Simulation summary

atomic H adsorbed on bare Cu(111) (coverage 1.14 per nm²) was studied in vdW-DF2, where its shortest bond from adsorbate H to surface Cu equals 1.76 Å.